formula	space group	case	functional	computed VBM–CBM gap [eV]	experimental value
monoclinic Co2Ni2Pt	C2/m, #12	-	hybrid DFT (HSE06)	0.00	-
monoclinic BaS4SrTi	P2_1/m, #11	-	hybrid DFT (HSE06)	3.20	-
monoclinic KNaNb2O6 (sodium potassium niobate)	Pm, #6	-	hybrid DFT (HSE06)	3.34	-
orthorhombic AgW5	Cmmm, #65	(001)-plane biaxial strain: -1%	hybrid DFT (HSE06)	0.00	-
3R-WS2	R3m	-	r2SCAN0	2.33	optical gap 2.07 eV (3R)
trigonal Pt3Se10SnZr	P3m1, #156	6 GPa	HSE06+D3(BJ)	0.00	-
B2 nickel monoaluminide	-	-	HSE03	0.00	band gap 0 eV (CsCl structure, metallic, no gap)
hexagonal HSY	P6_3/mmc, #194	(11-20)-plane biaxial strain: +2%	DFT (r2SCAN)	2.42	-
RbHS	P21/m	+1.5% biaxial strain in the (010) plane	hybrid DFT (HSE06)	4.19	-
In2Al3As3P2	R3m	+0.5% biaxial strain in the (0001) plane	RS-DDH	2.02	-
trigonal HfPtS6V	P3m1, #156	-	r2SCAN+rVV10	0.00	-
tetragonal Fe2P2Y	I4/mmm, #139	-	HSE12s	0.00	-
monoclinic AuBa2In3	Cm, #8	2 GPa	optB88-vdW	0.00	-
tetragonal AgCoSc2	P4/mmm, #123	6 GPa	DFT-LDA	0.00	-
rhombohedral Cl6InLuTl2	R3, #146	-	hybrid DFT (HSE06)	4.45	-
rhombohedral AlN7Sc6	R-3, #148	-	GW (G0W0 from HSE06)	1.36	-
tetragonal GaRbTe2	I4/mcm, #140	-	CAM-B3LYP	4.23	-
orthorhombic As2Ga2P2SiZn	Fmm2, #42	-	HISS	2.18	-
orthorhombic Hf2N2S	Immm, #71	at the lattice parameters of Hf2N2Se	DFT (PBEsol)	2.05	-
cubic PRhZr	F-43m, #216	-	TPSSh	1.83	-
rhombohedral H6PdSr	R-3m, #166	uniaxial ε_[0001] = -2.25%, ε_⊥ = 0	revPBE0	3.44	-
monoclinic AsBa4P3Zn2	Cm, #8	-	hybrid DFT (HSE06)	1.25	-
tetragonal La2O2Se (lanthanum oxyselenide)	I4/mmm, #139	(001)-plane biaxial strain: +0.5%	hybrid DFT (HSE06)	3.47	-
tetragonal As4Be2GeSn	I-4, #82	-	RS-DDH	1.17	-